HSE06 predicts that Mn in an interstitial position (Mn_i) in diamond cubic silicon (Fd-3m) (charge +2, spin 5/2, about Td symmetry, nucleus: Mn with 10 Si at 2.48 to 2.77 Å, part of the defect and with the most spin) (remark: transition-metal guests' couplings missed their lab check; the orbital term is left out, and may be large) has a principal ⁵⁵Mn hyperfine value (smallest in size) of -92.4 MHz, a principal ⁵⁵Mn hyperfine value (middle in size) of -92.4 MHz, a principal ⁵⁵Mn hyperfine value (largest in size) of -92.4 MHz and a core-polarization part of the isotropic ⁵⁵Mn hyperfine coupling of -206 MHz.